Calculated properties

At the HSE06+D3 level, marcasite-type OsP2 (Pnnm) shows a computed direct band gap of 1.89 eV.

When LiInTe2 (I-42d) is measured, the band gap is 1.5 eV (tetragonal, direct). At the LAK level, chalcopyrite LiInTe2 (I-42d) (on the r2SCAN+rVV10 structure) shows a computed direct band gap of 2.18 eV.